* α-cristobalite SiO2(101) with a single-silanol density of 4.9 nm⁻², band of the Si-O stretch of OH bonded to Si and Y (one mode per cell) at the reacting site before the step Y-O-H* + HfCl4 → Y-O-HfCl3* + HCl (earlier: YCp3 binds at O-H and loses Cp as CpH, then H2O replaces the grafted group's Cp with OH, releasing CpH (twice)), 1.6 nm² cell: GGA-PBEsol (remark: not checked against measurements; one OH had gained or lost an atom beforehand, which the equation doesn't show) IIR per cell (E ⊥ surface) 48 km/mol